DFT results

We ran LAK on r2SCAN geometries on an O atom (bonded to 3 Ga at 1.84 to 1.94 Å) (the highest in coupling of 3 such) in a-Ga₂O₃ (non-defective cell, melt-quench realization 5) (remark: such values missed their lab check; a learned potential made the glass) and found that its quadrupole coupling C_Q of ¹⁷O is 4.08 MHz.